First-principles data

antipolar orthorhombic Pbca Hf0.25Zr0.75O2 with a scandium cation fraction of 6.25% and a compensating oxygen-vacancy concentration of 1.56% of O sites, stress-free, one quasi-random Zr23Hf7Sc2O63 cell by r²SCAN+rVV10 → Q_Bader(Sc), mean 2.11 e, Q_Bader(Zr), mean 2.69 e, Q_Bader(Hf), mean 2.72 e, Q_Bader(O), mean -1.35 e